{"compound": "lead interstitial in amorphous SiO2", "system": "mean over the most stable site of each cell", "method": "HSE06 on r²SCAN geometries", "remark": "not checked against measurements; a learned potential made the glass", "(2+/1+) double donor level above the valence band [eV]": 3.43, "(1+/0) donor level above the valence band [eV]": 4.86}
{"compound": "indium gallium zinc oxide (ZnInGaO4)", "space_group": "R3m", "system": "Pb_{Ga}", "method": "DD-RSH-CAM", "remark": "spin-orbit coupling matters here, and is left out; a lower state may be missing; a charge may not be stable; the host's gap may be too wide; this method missed its lab check", "(1+/0) donor level above the valence band [eV]": 3.75, "(1+/0) donor level below the conduction band [eV]": 0.72, "(0/1-) acceptor level above the valence band [eV]": 3.89, "(0/1-) acceptor level below the conduction band [eV]": 0.58}
{"compound": "corundum-type gallia", "system": "Ta_{Ga}", "method": "DD-RSH-CAM", "remark": "spin-orbit coupling matters here, and is left out; less sure for a partly filled d or f shell; the host's gap may be too wide", "(2+/1+) double donor level above the valence band [eV]": 5.35, "(2+/1+) double donor level below the conduction band [eV]": 0.56}
{"compound": "W atom at an interstitial site inside a suspended 2H-WSe2 monolayer", "method": "r²SCAN+rVV10", "remark": "such values missed their lab check", "(2+/1+) double donor level above the valence band [eV]": -0.42, "(2+/1+) double donor level below the conduction band [eV]": 2.12, "(+2/+1) charge transition level relative to the vacuum level [eV]": -5.76}